Compound & Symmetry & Case & Method & Surface energy [J/m2] \\
\hline
Na3Cd5 & I-4m2 & (114) surface & r2SCAN+rVV10 & 0.51 \\
(110)-oriented V3Re surface & No. 225 & - & r²SCAN & 3.08 \\